DFT results

We ran GW (G₀W₀@PBE) on Al2S3 (Cc) and found that its calculated min. direct gap is 4.446 eV. As measured, Al2S3 (α, P61) has a band gap of 4.1 eV (300 K).